Simulation summary

At the r2SCAN+rVV10 level, CuPd(110) on Pd2Si(0001) (Fe2P structure) shows a work of separation of 3.16 J/m², a work of adhesion (at most twice the metal's surface energy) of 3.16 J/m², a contact angle of 52 degrees and a spacing of 1.82 Å.

According to r2SCAN+rVV10, a film of F-43m ZnSe(100) on P4/nmm PrOBr(001) has a work of separation of 0.44 J/m², a shortest distance across of 2.88 Å and an interface dipole of 0.29 eV.

According to r2SCAN+rVV10, a film of Fm-3m HfN(100) on Fm-3m CaF2(111) (remark: this method failed a lab check: work of separation) has a work of separation of 0.97 J/m².

At the r2SCAN+rVV10 level, a film of Pm-3m TiTc(100) on P-4m2 AlInAs2(100) [zincblende (110)] (remark: this method failed a lab check: work of separation) shows a work of separation of 3.24 J/m².

At the r2SCAN+rVV10 level, a film of Cmcm ZrSi2(010) on Pm-3n W(100) shows a work of separation of 5.58 J/m², a shortest distance across of 2.47 Å and a contact potential of -0.65 eV.

According to r2SCAN+rVV10, a film of Cmcm La3TaO7(110) on Cmcm AgCuS(100) has a work of separation of 1.03 J/m², a shortest distance across of 1.83 Å and an interface dipole of -2.04 eV.

At the r2SCAN+rVV10 level, the interface between Mo(110) and LiTaO3(10−10) (lithium niobate type) (remark: this method failed a lab check: a work of adhesion's change between two substrates) shows a work of separation of 1.79 J/m², a work of adhesion (at most twice the metal's surface energy) of 1.79 J/m² and a contact angle of 118 degrees.

According to r2SCAN+rVV10, a film of Fm-3m Co2MnGe(110) on Pm-3m PaIr3(110) has a work of separation of 4.62 J/m², a shortest distance across of 2.51 Å and a contact potential of 0.18 eV.

At the r2SCAN+rVV10 level, a film of P63/mmc LiNbO2(0001) on Pm-3m Sr3BiN(110) shows a work of separation of 0.88 J/m², a shortest distance across of 2.53 Å and an interface dipole of -0.92 eV.

At the r2SCAN+rVV10 level, I4/mmm MoSi2(001) on Fm-3m Ir(111) shows a work of separation of 4.85 J/m², a shortest distance across of 2.30 Å and a contact potential of -1.02 eV.

At the r2SCAN+rVV10 level, a film of P63/mmc Os(0001) on P-3m1 HfS2(0001) (remark: this method failed a lab check: work of separation) shows a work of separation of 1.24 J/m².

At the r2SCAN+rVV10 level, a film of Cmcm CaAg(001) on R-3m As(0001) shows a work of separation of 1.26 J/m², a shortest distance across of 2.71 Å and a contact potential of -1.22 eV.